r2SCAN+U gives CrTa₂O₅N in Cmmm a Curie Weiss temperature of -25 K.